{"compound": "Fe₃GeTa₂", "space_group": "P6₃/mmc", "method": "DFT (r2SCAN)", "heat of formation [eV per atom]": -0.24}
{"compound": "LaCuI", "space_group": "C2/m", "system": "orbitals: Cu I La", "method": "r²SCAN+rVV10", "proportion of lanthanum f states in the density of states at the Fermi energy of an isolated monolayer [%]": 8}
{"compound": "Ge₂O₆Ti", "space_group": "C2/c", "method": "r²SCAN+rVV10", "theoretical bandgap [eV]": 3.81}
{"compound": "Ce2BiTe", "space_group": "P4/mmm", "method": "r²SCAN+rVV10", "remark": "the magnetic order is undecided", "largest site-resolved magnetic moment [μB]": 1.12, "magnetization [T]": 0.00, "magnitude of the spin polarization at the Fermi level [%]": 0.00}
{"compound": "Al₃Ca₃N₅", "space_group": "P1̄", "method": "hybrid DFT (HSE06)", "theoretical direct gap E_g^dir [eV]": 4.00}
{"compound": "GeN₄Sr₄", "space_group": "P2₁/c", "method": "DFT (r2SCAN)", "compression modulus [GPa]": 71}
{"compound": "monoclinic aluminum orthoniobate", "space_group": "C2/m", "method": "DFT (r2SCAN)", "heat of formation [eV per atom]": -3.04}
{"compound": "Sc16RuMo7O48", "space_group": "Fmmm", "method": "DFT (r2SCAN)", "shear modulus μ [GPa]": 88, "Young's modulus E [GPa]": 230}